Computed values

Task: estimate the DFT-r2SCAN result for BaCdTiSe₄ [P4/nbm].
Answer: ρ_calc 4.532 g/cm³, mean nearest-neighbour distance 2.589 Å, unit-cell edge length a 8.338 Å, lattice constant c 6.466 Å and mean distance between the cadmium site and the 4 closest atoms 2.652 Å

Q: What does DFT-r2SCAN give for TaRu3Ga2 [P4/mmm]?
A: The ρ_calc is 12.08 g/cm³, the mean nearest-neighbour distance is 2.634 Å, the unit-cell edge length a is 3.092 Å, the lattice constant c is 8.966 Å and the mean distance between the gallium site and the 14 closest atoms is 2.812 Å.

Q: What does DFT-r2SCAN give for CoRh₃As₄ [Pm]?
A: The ρ_calc is 9.224 g/cm³, the mean nearest-neighbour distance is 2.392 Å, the unit-cell edge length a is 5.586 Å, the length of lattice vector b is 3.569 Å, the lattice constant c is 6.027 Å and the β angle of the conventional unit cell is 90.05 deg.

Q: What does DFT-r2SCAN give for LaAsO₄ [I4₁/amd]?
A: The ρ_calc is 5.130 g/cm³, the mean nearest-neighbour distance is 1.820 Å, the unit-cell edge length a is 7.401 Å, the lattice constant c is 6.567 Å and the mean distance between the arsenic site and the 4 closest atoms is 1.692 Å.